Calculated properties

Q: What does r2SCAN give for Ti<sub>3</sub>Fe in P6<sub>3</sub>/mmc, No. 194?
A: The calculated band-gap energy is 0.00 eV.

Q: What does LDA give for LiCoF<sub>4</sub> in Cmmm, No. 65 (remark: not the ground state; doubtful: it includes the strain energy of another functional's geometry)?
A: The E<sub>form</sub> is -2.39 eV per atom.

Task: estimate the SevenNet-l3i5 (machine-learned potential) result for ordered Al<sub>0.6</sub>Ga<sub>0.4</sub>N in I-4m2, No. 119.
Answer: lowest zone-center optical phonon frequency (negative if imaginary) 149.9 1/cm

Q: What does PET-OMat-S (machine-learned potential) give for SrMg<sub>2</sub>Cu<sub>2</sub> in I4/mmm, No. 139?
A: The lowest zone-center optical phonon frequency (negative if imaginary) is 104.0 1/cm.